DFT results

Within TPSS, Lu2SiGeO7 in Cm, #8 (remark: doubtful: it includes the strain energy of another functional's geometry) is found to have a formation energy of -2.9 eV/atom. Within rVV10, Pb2Sn2Au2Sr3 in Cm, #8 (remark: doubtful: it includes the strain energy of another functional's geometry) is found to have a formation energy of -0.6 eV/atom. Ti3IrO in Cmcm was studied in BLYP (remark: doubtful: it includes the strain energy of another functional's geometry), where its formation energy equals -1.5 eV/atom. Within LDA, NbFePb2O6 in Fm-3m, #225 (remark: doubtful: it includes the strain energy of another functional's geometry) is found to have a formation energy of -2.0 eV/atom. Cu11ZnCa2Ge4 in I4/mmm, #139 was studied in N12 (remark: doubtful: it includes the strain energy of another functional's geometry), where its formation energy equals -0.2 eV/atom. Ni2Ru4Sc3Hf3 in I4/mmm, #139 was studied in MACE-MPA-0 (machine-learned potential), where its formation energy equals -0.7 eV/atom. ZnSnAsSb in Cc was studied in PBEsol, where its formation energy equals -0.1 eV/atom. YTaN2 in R-3m was studied in PBEsol, where its formation energy equals -1.6 eV/atom. Within r2SCAN+SOC, WNbTa2C4 in P4mm, #99 (remark: doubtful: it includes the strain energy of another functional's geometry) is found to have a formation energy of -0.5 eV/atom. SnAsSe3 in R3m, #160 was studied in rev-vdW-DF2, where its formation energy equals -0.2 eV/atom. SnGa5Fe10 in Immm, #71 was studied in r2SCAN (remark: doubtful: it includes the strain energy of another functional's geometry), where its formation energy equals 0.0 eV/atom. GeSb2SeTe3 in Pm was studied in rev-vdW-DF2, where its formation energy equals -0.1 eV/atom.